At the r²SCAN+rVV10 level, C14H11NO3 (P21, monoclinic) shows a hull distance of 359 meV/atom, an atomization energy per atom of 5.11 eV per atom and a calculated density of 1.39 g/cm^3.